Computed values

When hexagonal Hf<sub>2</sub>BSb [P6<sub>3</sub>/mmc] is calculated with r²SCAN, the bulk modulus B<sub>0</sub> is 132 GPa.